Computed values

| Compound | Space group | Case | Theory | Volume per atom [Å3/atom] |
|---|---|---|---|---|
| cubic CsRbTe | F-43m | - | r²SCAN | 56 |
| cubic AsCuRh | F-43m | - | r²SCAN | 15 |
| monoclinic ordered Ge0.5Sn0.5S0.75Se0.25 | Pm | - | GGA-PBEsol | 22 |
| cubic perovskite strontium ferrate(IV) | Pm-3m | ε_biax = +3% in the (110) plane | SevenNet-0 (machine-learned potential) | 12 |
| orthorhombic Ge2PbSn | Pmc2_1 | ε_biax = +1.6% in the (001) plane | HSE | 31 |
| tetragonal ordered Ga0.8Al0.2Sb0.8As0.2 | I-4m2 | - | AM05 | 28 |
| cubic AuCuSn | F-43m | - | GGA-PBEsol | 20 |
| Be2CuGaS4 | I-42m | - | r²SCAN | 16 |